{"compound": "Sn2TlKBr6", "space_group": "R3, no. 146", "method": "HSE06", "calculated band gap [eV]": 3.2}
{"compound": "PbAg2Cl4", "space_group": "C2/m, no. 12", "method": "HSE06", "calculated band gap [eV]": 3.9}
{"compound": "Ag2HfB2O6", "space_group": "C2/m, no. 12", "method": "HSE06", "calculated band gap [eV]": 3.0}
{"compound": "C4H10N2S", "space_group": "P21/c", "method": "HSE06", "calculated band gap [eV]": 5.0}
{"compound": "PdF2", "space_group": "P2_1/c, no. 14", "method": "HSE06", "calculated band gap [eV]": 2.7}
{"compound": "Tl2RbClF2", "space_group": "P2_1/m, no. 11", "method": "HSE06", "calculated band gap [eV]": 3.8}
{"compound": "Ni2TaTe3", "space_group": "P2_1/m, no. 11", "method": "HSE06", "calculated band gap [eV]": 0.0}
{"compound": "Hg4CdS5", "space_group": "P3m1", "method": "HSE06", "calculated band gap [eV]": 0.7}
{"compound": "UGeSe4", "space_group": "P2/m, no. 10", "method": "r²SCAN+rVV10", "calculated band gap [eV]": 0.3}
{"compound": "La2Ru12As7", "space_group": "P-6", "method": "r2SCAN", "calculated band gap [eV]": 0.0}
{"compound": "NbSrO2N", "space_group": "I4cm, no. 108", "method": "HSE06", "calculated band gap [eV]": 2.7, "lab value": "NbSrO2N (phase not stated): band gap = 1.8 eV"}
{"compound": "SmO2H", "space_group": "P2_1/m, no. 11", "method": "HSE06", "remark": "4f levels left out", "calculated band gap [eV]": 5.5}